## bixbyite In2O3 [Ia-3], Mg on In's site next to Ti on In's site, charge +1, spin 1/2, on the In site with 6 O at a mean 2.18 Å and the In site with 6 O at a mean 2.19 Å, about C1 symmetry, nucleus: In with 5 O at 2.10 to 2.20 Å, 2.63 Å from the atom with the most spin
r²SCAN on HSE06 geometries results
remark: a lower, rearranged state exists; the isotropic part lacks core polarization
Fermi contact hyperfine parameter a of ¹¹⁵In: -123 MHz
¹¹⁵In dipolar hyperfine coupling T (A∥ = A<sub>iso</sub> + 2T): 0.87 MHz